- tetragonal PBrCl4 in P4/nmm: hybrid DFT (HSE06) computed Eg 3.4 eV
- orthorhombic Cu7O3(AsO4)F5 in Fdd2: hybrid DFT (HSE06) computed Eg 3.0 eV
- AgScMoO5 in Cccm: DFT (r2SCAN) computed Eg 2.3 eV
- trigonal MgMo2Se7 in P-3m1: r2SCAN+rVV10 computed Eg 0.0 eV
- Ca2SnS4 in P2/m: r2SCAN+rVV10 computed Eg 0.8 eV; vs experiment: Ca2SnS4 (orthorhombic): band gap = 2.32 eV
- monoclinic Y2ZnRuO6 in P21/c: DFT (r2SCAN) computed Eg 1.2 eV
- monoclinic Ag4CoS3 in Pc: r2SCAN+rVV10 computed Eg 0.0 eV
- ScCrS3 in P6322: hybrid DFT (HSE06) computed Eg 1.9 eV
- post-aragonite strontium carbonate in Pmmn: DFT (r2SCAN) computed Eg 5.3 eV
- orthorhombic Cu5NiAl6Se10S2 in Pmm2: DFT (r2SCAN) computed Eg 0.0 eV
- trigonal NaLi3Sr2S4 in P3m1: r2SCAN+rVV10 computed Eg 3.3 eV
- rhombohedral Sr2RuIO6 in R-3: DFT (r2SCAN) computed Eg 0.9 eV
- orthorhombic V5Fe4B2 in Cmmm: DFT (r2SCAN) computed Eg 0.0 eV
- orthorhombic BaIn2Te4 in Cccm: hybrid DFT (HSE06) computed Eg 1.6 eV
- orthorhombic Ti4CN2 in Pnma, without spin polarization: r2SCAN+rVV10 computed Eg 0.0 eV
- orthorhombic AlTa3N6 in Cmcm: DFT (r2SCAN) computed Eg 1.5 eV